Simulation summary

## spinel LiTi2O4 in Fd-3m, under biaxial strain of +0.75% in the (001) plane
MACE-MPA-0 (machine-learned potential) results
strain energy per atom: 0.698 meV per atom
average in-plane normal stress (+ tensile, − compressive): 1.378 GPa

## Ge1 N8 Sn5 in F-43m, uniaxial strain ε = -1.5% along [001]
PBEsol results
strain energy per atom: 1.854 meV per atom
axial stress under uniaxial loading (tensile positive): -3.004 GPa

## Hg1 S2 Te2 Zn3 in P3m1, under biaxial strain of -2% in the (0001) plane
PBEsol results
strain energy per atom: 7.172 meV per atom
average in-plane normal stress (+ tensile, − compressive): -2.238 GPa

## carbon (C), 2D sheet, uniaxially strained in-plane by -1%, normal to a shortest lattice vector
PBE results
remark: doubtful: the k-mesh, or the interpolation on it, may be too coarse
strain energy per atom: 2.179 meV per atom
uniaxial stress (tension positive): -3.036 N/m